## wolframite-type NiMoO4 in P2/c, No. 13
r2SCAN+U results
formation energy from the elements: -1.74 eV/atom
expt.: NiMoO4 (C2/m): formation enthalpy -1.816 eV/atom (298 K)

## Au2TeSe in Cm
r2SCAN+rVV10 results
formation energy from the elements: -0.08 eV/atom

## Mn0.5Pd0.5NiAs in P-62m, random alloy
r2SCAN meta-GGA results
formation energy from the elements: -0.34 eV/atom

## AgIn(Te1−xSex)2 (x = 0.1) in I-42d, No. 122, random mixed crystal
r2SCAN+rVV10 results
formation energy from the elements: -0.34 eV/atom